Computed values

With rev-vdW-DF2, we obtain for the CH₂CH₂CH₂CH₂CH₂CH₂CH₂CH₂ ring adsorbed on Ir(211) a shortest bond from adsorbate H to surface Ir of 1.90 Å, a longest C-H bond length within the adsorbate of 1.16 Å and a longest C-C bond length within the adsorbate of 1.54 Å.